Calculated properties

Within HSE06 on r²SCAN geometries, a Ga atom (bonded to 4 O; 2.88 Å from the defect) at interstitial H (charge +1; as a hydroxyl; nearest metals Ga at 2.4 Å, Ga at 2.6 Å, Ga at 2.9 Å, Ga at 2.9 Å and In at 3.1 Å) in amorphous In-Ga mixed oxide with a molar In-to-Ga ratio of 1:5 (remark: such values missed their lab check; a learned potential made the glass; includes a lasting rearrangement of the glass) is found to have a quadrupole coupling C_Q of ⁷¹Ga of 22.5 MHz. The recoil ejection of N from the surface of freestanding 1L h-BN (kick 50° from the outward normal at a random open azimuth to the N atom, which has 3 N-B bonds to the surface and is outermost, 4.06 nm² cell at 0 K, one trajectory after a recoil of 21.58 eV) was studied in r²SCAN molecular dynamics, where its gain in potential energy (at 49.57 fs) equals 15.22 eV. Within r²SCAN ΔSCF on r²SCAN+rVV10 geometries, a C atom (in C5H4; bonded to 2 C, and to 2 Ir of the surface) of the adsorbed product of the step C5H5* → C5H4* + H* (earlier: Cp is adsorbed alone) on clean Ir(111) surface (coverage 0.98 per nm²) (remark: not checked against measurements; the product may have lower forms) is found to have a core-level C 1s binding-energy shift (relative to C bonded to H and 2 C in gaseous CpH, C-C 1.35 to 1.46 Å, after adding the adsorbate-free surface's work function) of -0.67 eV, an initial-state part of the C 1s shift (relative to C bonded to H and 2 C in gaseous CpH, C-C 1.35 to 1.46 Å, after adding the adsorbate-free surface's work function) of 3.17 eV and a final-state (screening) part of the C 1s shift (relative to C bonded to H and 2 C in gaseous CpH, C-C 1.35 to 1.46 Å, after adding the adsorbate-free surface's work function) of -3.84 eV. Within hybrid DFT (HSE06), the W_Hf–Sc_Hf complex in ordered Hf0.5Zr0.5O2 [Pc, no. 7] (polar orthorhombic phase, Hf and Zr in alternate (001) planes, charge 0, spin 1/2, about C1 symmetry, nucleus: Sc with 7 O at 2.06 to 2.49 Å, part of the defect, 3.57 Å from the atom with the most spin) (remark: transition-metal guests' couplings missed their lab check) is found to have a principal ⁴⁵Sc hyperfine value (smallest in size) of 0.38 MHz, a principal ⁴⁵Sc hyperfine value (middle in size) of -0.64 MHz, a principal ⁴⁵Sc hyperfine value (largest in size) of -0.85 MHz and a core-polarization part of the isotropic ⁴⁵Sc hyperfine coupling of -0.11 MHz. Within optB86b-vdW on r²SCAN geometries, K on Si's site in Ni3Si [Pm-3m] (remark: not checked against measurements) is found to have a solution energy (against bulk K and bulk Si) of 6.33 eV. Within G0W0@ωB97X-D3(BJ)//ωB97X-D3(BJ), gaseous CH2FCN (name: fluoroacetonitrile) (remark: not checked against measurements) is found to have a binding energy of occupied level 9 (counted from the highest, with levels of like energy grouped) of 25.4 eV, a binding energy of occupied level 10 (counted from the highest, with levels of like energy grouped) of 29.0 eV and a binding energy of occupied level 11 (counted from the highest, with levels of like energy grouped) of 38.6 eV. Within optB88-vdW//rev-vdW-DF2, SiH3N(CH3)2 on the Si-terminated CoSi2(111) surface with a precoverage of 4.0 Cp per nm² (1.49 nm² cell) (remark: the layer has a lower arrangement that the search missed; a rough estimate, and no saddle) is found to have an energy to press the molecule through the layer, relative to the gas of 0.45 eV. Within hybrid DFT (HSE06), HfO2 (orthorhombic, Pca21, polar) with 3.12% of the anions replaced by Se (stress-free, Hf32O62Se2 cell, single domain, axis 1 the long one and 3 along the polarization as counted from fluorite) (remark: not checked against measurements) is found to have an elastic constant C44 of 69 GPa, an elastic constant C55 of 86 GPa and an elastic constant C66 of 128 GPa. The S_O–Ga_Si complex in alpha-quartz SiO2 (charge 0, spin 1/2, about C1 symmetry, nucleus: O with 2 Si at 1.62 Å, 3.35 Å from the atom with the most spin) was studied in hybrid DFT (HSE06), where its principal ¹⁷O hyperfine value (smallest in size) equals -3.34 MHz, its principal ¹⁷O hyperfine value (middle in size) equals -3.37 MHz, its principal ¹⁷O hyperfine value (largest in size) equals -7.87 MHz and its core-polarization part of the isotropic ¹⁷O hyperfine coupling equals 0.97 MHz. Within HSE06 on r²SCAN geometries, a Zn atom (bonded to 4 O and 1 H; to 5 O without the defect; 2.09 Å from the defect) at an O vacancy holding one H (charge +1; as H on metal; the missing O was bonded to 1 Ga and 3 Zn; nearest metals Zn at 1.7 Å, Zn at 2.1 Å, Zn at 2.2 Å, Ga at 3.0 Å and Zn at 3.4 Å) in amorphous Ga-Zn mixed oxide with a molar Ga-to-Zn ratio of 1:5 (remark: such values missed their lab check; a learned potential made the glass) is found to have a quadrupole coupling C_Q of ⁶⁷Zn of 17.6 MHz. Within PBEsol on HSE06 geometries, La on Zr's site next to Nb on Zr's site in monoclinic ZrO2 [P21/c] (charge +1, spin 1/2, about C1 symmetry, nucleus: O with 1 O at 2.10 Å and 4 Zr at 2.21 to 2.51 Å, with the most spin) (remark: a lower, rearranged state exists) is found to have an isotropic ¹⁷O hyperfine coupling a of -51.4 MHz, an axial ¹⁷O hyperfine coupling b (A∥ = a + 2b) of -65.4 MHz, a quadrupole coupling eQVzz/h of ¹⁷O of -5.95 MHz and a net spin on the atom (in its Voronoi cell) of 0.419 electrons. Within DFT (r2SCAN), an O atom (neighbours Zn at 1.92 Å (which has 5 O), In at 2.12 Å (5 O), Zn at 2.13 Å (4 O), In at 2.17 Å (6 O); 2.51 Å from the defect) at interstitial H (charge -1; as H on metal; nearest metals Zn at 1.7 Å, In at 1.9 Å, In at 2.7 Å, In at 3.3 Å and Ga at 3.3 Å) in amorphous In-Ga-Zn oxide (In:Ga:Zn = 5:1:3) (remark: such values missed their lab check; a learned potential made the glass; usually not the lowest form at this charge) is found to have a quadrupole coupling C_Q of ¹⁷O of 2.63 MHz and a field-gradient asymmetry η of 0.29.